DFT results

* CrMn2Ga (space group Fm-3m): PET-OMat-S (machine-learned potential) polycrystalline longitudinal sound velocity 5.692 km s⁻¹, shear sound speed (polycrystalline) 3.138 km s⁻¹, Debye temperature from elastic constants 456.2 K
* cubic Ba3MgO (space group Pm-3m, cubic): SevenNet-0 (machine-learned potential) polycrystalline longitudinal sound velocity 3.493 km s⁻¹, shear sound speed (polycrystalline) 1.694 km s⁻¹, Debye temperature from elastic constants 171.7 K
* Ca4H5F3 (space group P-43m): DFT-PBEsol polycrystalline longitudinal sound velocity 6.814 km s⁻¹, shear sound speed (polycrystalline) 3.955 km s⁻¹, Debye temperature from elastic constants 554.8 K
* cubic Ag3FO4S (space group P-43m, cubic): SevenNet-0 (machine-learned potential) polycrystalline longitudinal sound velocity 3.196 km s⁻¹, shear sound speed (polycrystalline) 0.641 km s⁻¹, Debye temperature from elastic constants 89.14 K
* tetragonal Co2PdPt (space group P4mm, tetragonal): DFT-r2SCAN (remark: doubtful: it relaxed to a cell whose proportions differ from the given one's by over 8%) polycrystalline longitudinal sound velocity 4.909 km s⁻¹, shear sound speed (polycrystalline) 2.491 km s⁻¹, Debye temperature from elastic constants 352.0 K
* orthorhombic Ca4GeSi3Zn4 (space group Imm2, orthorhombic): DFT-PBEsol polycrystalline longitudinal sound velocity 5.500 km s⁻¹, shear sound speed (polycrystalline) 3.396 km s⁻¹, Debye temperature from elastic constants 407.4 K
* cubic NbPbRh (space group F-43m, cubic): PET-OMat-S (machine-learned potential) polycrystalline longitudinal sound velocity 4.456 km s⁻¹, shear sound speed (polycrystalline) 2.178 km s⁻¹, Debye temperature from elastic constants 265.0 K
* cubic CdNaP (space group F-43m, cubic): DFT-PBEsol polycrystalline longitudinal sound velocity 4.552 km s⁻¹, shear sound speed (polycrystalline) 2.615 km s⁻¹, Debye temperature from elastic constants 312.6 K